Simulation summary

Cs3PrN2 [#113] | r²SCAN | mass density: 2.59 g/cm³ | energy above the convex hull of competing phases: 61 meV per atom | density of states at the Fermi level: 0.68 per eV per atom
TiTc3O12 [#229] | PBEsol+DMFT at 600 K | smaller of the magnetic-ion shares of the valence and conduction band edge states in DMFT, taken as 0 when no gap exists or a wide band sets it: 0.00 %
Zr2Ge3 [#71] | r²SCAN | formation energy: -0.68 eV/atom
ZnAl2GeSe6 [#3] | r2SCAN+rVV10 | volume per atom: 24.5 Å^3/atom
rock-salt CaTe [Fm-3m] | r²SCAN | formation energy: -1.93 eV/atom; vs experiment: formation enthalpy -263.6 kJ/mol, or -1.366 eV/atom (B1, 298.15 K)
Mg3NTe2 [I4/mmm] | r2SCAN+rVV10 | formation energy: -0.72 eV/atom
BeGaAsTe [#160], spin polarization neglected | HSE06 | formation energy: -0.31 eV/atom
Ru(SCN)2 [#12] | HSE06 | computed E_gap: 2.40 eV
NbBi2Sb [#1] | r2SCAN+rVV10 | formation energy: -0.10 eV/atom
MgNiCoO4 [#74] | r2SCAN+U | volume per atom: 10.0 Å^3/atom
K2Se2O7 [#15], start: r²SCAN | GW (G0W0@r2SCAN) | computed E_gap: 7.26 eV
CuOs3O8 [#65] | r2SCAN+U | formation energy: -1.14 eV/atom